Ta₅C₃As₂ in R-3m, No. 166 / HSE12s / D(E) averaged from about 0.2 eV below to about 0.2 eV above EF: 0.279 states/eV per atom
Be₃Zn₃S₄Te₂ in P3m1, No. 156, -1.5% biaxial strain in the (0001) plane / r2SCANh / calculated minimum vertical band gap: 2.400 eV